Calculated properties

compound; system; functional; remark; log k (base 10, k in s⁻¹) for the surface reaction from the adsorbed state at 250 °C
bare tungsten(110); "reaction Hf(NMe2)4 → Hf(NMe2)3* + NMe2* (Hf(NMe2)4 = tetrakis(dimethylamido)hafnium) at a full inhibitor layer of hexamethyldisilazane (bound by SiMe3(NHSiMe3) → Si2C6H18N* + ½ H2; 2.0 per nm²), 1.48 nm² surface unit cell, gas-phase pressure of 10 Pa"; transition-state theory on rev-vdW-DF2//r²SCAN+rVV10; "not checked against measurements; from a constrained structure, not a true saddle; the inhibitors move aside, over an unknown barrier; with estimated vibrations"; -26.1